1. Ca2Y2HfCO2N2 (space group I4/mmm, no. 139): r²SCAN crystallographic density Dx 6.08 g cm⁻³, energy relative to competing phases 67 meV atom⁻¹, E_coh 6.39 eV atom⁻¹, D(EF) 0.03 per eV per atom
2. Mn2Co5Ir13 (space group Cm): r²SCAN crystallographic density Dx 17.91 g cm⁻³, energy relative to competing phases 61 meV atom⁻¹, E_coh 6.19 eV atom⁻¹, D(EF) 0.91 per eV per atom
3. KTi12Sn2Bi4Sb8 (space group P6/mmm, no. 191): r²SCAN+rVV10 crystallographic density Dx 6.79 g cm⁻³, energy relative to competing phases 46 meV atom⁻¹, E_coh 4.13 eV atom⁻¹, D(EF) 0.55 per eV per atom
4. Ga5V4O16(PO4)·H2O (space group P1): r²SCAN crystallographic density Dx 2.80 g cm⁻³, energy relative to competing phases 40 meV atom⁻¹, E_coh 5.22 eV atom⁻¹
5. CoNi7Pt13Cu4Au3 (space group P4mm, no. 99): r²SCAN crystallographic density Dx 16.55 g cm⁻³, energy relative to competing phases 16 meV atom⁻¹, E_coh 5.01 eV atom⁻¹, D(EF) 0.74 per eV per atom
6. LiMgScTe3 (space group P6322, no. 182): r²SCAN+rVV10 crystallographic density Dx 4.99 g cm⁻³, energy relative to competing phases 43 meV atom⁻¹, E_coh 3.76 eV atom⁻¹
7. Sc4ZrN5 (space group Cmmm): r²SCAN crystallographic density Dx 4.93 g cm⁻³, energy relative to competing phases 0 meV atom⁻¹, E_coh 6.75 eV atom⁻¹, D(EF) 0.13 per eV per atom
8. NiCu2Ga5 (space group R-3m, no. 166): r²SCAN crystallographic density Dx 7.51 g cm⁻³, energy relative to competing phases 17 meV atom⁻¹, E_coh 3.51 eV atom⁻¹, D(EF) 0.22 per eV per atom
9. VCuSi (space group P4/nmm, no. 129): LDA crystallographic density Dx 6.55 g cm⁻³, energy relative to competing phases 57 meV atom⁻¹, D(EF) 0.23 per eV per atom
10. Cs5Rb10Cu15SbO4(AsO4)9 (space group Cm, no. 8): r²SCAN crystallographic density Dx 4.43 g cm⁻³, energy relative to competing phases 50 meV atom⁻¹, E_coh 4.01 eV atom⁻¹
11. ZrFeSi (space group Pnma): r²SCAN crystallographic density Dx 6.29 g cm⁻³, energy relative to competing phases -41 meV atom⁻¹, E_coh 5.71 eV atom⁻¹, D(EF) 0.25 per eV per atom
12. AgBi2O6 (space group C2/m, no. 12): r²SCAN crystallographic density Dx 8.21 g cm⁻³, energy relative to competing phases 163 meV atom⁻¹, E_coh 3.33 eV atom⁻¹, D(EF) 0.07 per eV per atom